Calculated properties

With r2SCAN+U, we obtain for orthorhombic Co$_2$BaO$_4$ (Imm2, orthorhombic) a mean atomic volume of 15.8 Å^3/atom.
Calculations on hexagonal CrSrAs (P6$_3$/mmc, hexagonal) with r2SCAN yield a formation enthalpy of -0.69 eV/atom.
With r2SCAN+rVV10, we obtain for B2P3 (Pm) a volumetric mass density of 2.85 g/cm3, a formation energy with respect to competing phases of 27 meV atom⁻¹ and a cohesive energy of the solid of 5.02 eV/atom.
With r2SCAN+U+rVV10, we obtain for V2F5 (C2) (remark: the magnetic order is undecided) a magnetic moment of 0.71 μ_B/atom.